Computed values

Calculations on monoclinic LiCr2O5 (C2/c) with r²SCAN+U yield a magnetic moment per atom of 0.38 μB/atom.

With r²SCAN+U+rVV10, we obtain for orthorhombic Cs2Cr2Br5Cl (Cmmm) a magnetic moment per atom of 0.80 μB/atom.

With r²SCAN, we obtain for orthorhombic GdRhIn2 (Cmcm) a magnetic moment per atom of 1.85 μB/atom.

With r²SCAN+rVV10, we obtain for tetragonal K2PtBi2 (P4/mbm) a magnetic moment per atom of 0.00 μB/atom.

Calculations on monoclinic GaNbO4 (Cm) with r²SCAN+U yield a magnetic moment per atom of 0.00 μB/atom.

Calculations on NaCuMnTe2 (Fdd2) with r²SCAN yield a magnetic moment per atom of 0.00 μB/atom.

With PBEsol, we obtain for hexagonal Y2Co3Sn (P63/mmc) a magnetic moment per atom of 0.00 μB/atom.

With r²SCAN, we obtain for cubic LuZn2 (Fd-3m) a magnetic moment per atom of 0.00 μB/atom.

With r²SCAN+rVV10, we obtain for BaCr2Bi2 (I4/mmm) a magnetic moment per atom of 0.00 μB/atom.

With r²SCAN, we obtain for rhombohedral LuCuO2 (R-3m) a magnetic moment per atom of 0.00 μB/atom.

With r²SCANh, we obtain for hexagonal Lu3CuBS6Cl (P63mc) a magnetic moment per atom of 0.00 μB/atom.

With PBEsol, we obtain for rutile-type OsO2 a magnetic moment per atom of 0.00 μB/atom.